clean monoclinic ZrO2(001) surface, etch step *ZrBr + HBr(g) → *ZrBr-Br + H (on 1 O), where Br is shared with Zr (HBr splitting its H-Br bond; once the site has reacted with 1 HBr), in-plane cell area of 1.07 nm² by r²SCAN+rVV10 (remark: the saddle may be that of another motion; the surface is metastable, as it has a lower form; charges from the smooth valence density) => Bader charge on the reacting Zr in the TS 2.58 e, Bader charge on the reacting O in the TS -1.25 e, Bader charge on the reacting Br in the TS -0.16 e, Bader charge on the reacting H in the TS 0.17 e